Computed values

1. orthorhombic IrAg (space group Cmmm): DFT-LDA (remark: doubtful: it includes the strain energy of another functional's geometry) formation energy 0.45 eV/atom
2. rhombohedral CrFeO₃ (space group R32): revPBE formation energy -1.56 eV/atom
3. SnBiInTe₄, 2D sheet: DFT (PBE) formation energy -0.25 eV/atom
4. trigonal Rb₄Au₆S₅ (space group P31m): DFT (PBEsol) formation energy -0.60 eV/atom